Calculations on a (111) slab of double perovskite Ba2YSbO6 (top layer half a layer of Y, then BaO3, from the bulk band edges) with HSE06 yield an electron affinity χ of -1.9 eV.
With r²SCAN+U, we obtain for a (100) slab of orthoferrite TmFeO3 (top layer 2 O, then Tm, from the bulk band edges) (remark: 4f levels left out) an electron affinity χ of 3.6 eV.
With HSE06, we obtain for a (110) slab of MgBeSi2P4 (I-4, No. 82) (top layer P, then BeSi, from the bulk band edges) an electron affinity χ of 4.3 eV.
With HSE06, we obtain for the (001) surface of Tl2HfSe3 (P21/m) (ending in half a plane of Tl over Se, from the bulk band edges) an electron affinity χ of 3.0 eV.